Computed values

PBEsol predicts that Pb2ZrTiO6 (P4mm) has an energy relative to the I4mm structure of -7.55 meV/atom. PBE+D3 gives rock-salt SnP (Fm-3m) (remark: doubtful: it includes the strain energy of another functional's geometry) an energy relative to the I4mm structure of -4.97 meV/atom.